* WAl in P4/nmm, (110) surface, 11.5 Å film: rev-vdW-DF2 (remark: doubtful: it includes the strain energy of another functional's geometry) surface energy 2.19 J/m²
* Ir7 Nb1 in Fm-3m, silver-for-iridium substitution (next to 12 Ir), substituted fraction x = 1/28: HSE06 (remark: doubtful) substitution energy 1.21 eV
* Bi3 In1 Te4 in I4/mmm: SevenNet-l3i5 (machine-learned potential) elastic constant C44 4.57 GPa, Poisson's ratio (Hill average) 0.380, longitudinal speed of sound in a polycrystal 2.693 km/s, transverse speed of sound in a polycrystal 1.184 km/s, elastic Debye temperature 122.6 K
* Mo1 Te8 Ti2 W1 in P-6m2: LDA density of states within about 0.4 eV of the Fermi level 0.447 states/eV per atom